{"formula": "Cs2NbClI5", "sg": "I4mm, tetragonal", "xc": "DFT-r2SCAN", "lattice constant a [Å]": 8.271, "c-axis length [Å]": 11.26}
{"formula": "Cr2Ni13 intermetallic", "sg": "P-1, triclinic", "xc": "DFT-r2SCAN", "lattice constant a [Å]": 4.260, "b lattice parameter [Å]": 6.011, "c-axis length [Å]": 6.483}
{"formula": "Ba2BiNbO6", "sg": "C2/m", "case": "Zn substituting for Bi, 1 in 4", "xc": "DFT-r2SCAN", "lattice constant a [Å]": 10.35, "b lattice parameter [Å]": 5.994, "c-axis length [Å]": 6.028, "mean distance between the dopant and its 6 nearest neighbours [Å]": 2.213, "ΔV_atom/V_atom [%]": -3.651}
{"formula": "Hf4InGaN2", "sg": "P-6m2", "case": "B substituting for N, 1 in 8", "xc": "DFT-r2SCAN", "lattice constant a [Å]": 3.243, "c-axis length [Å]": 14.30, "mean distance between the dopant and its 6 nearest neighbours [Å]": 2.280, "ΔV_atom/V_atom [%]": 1.394}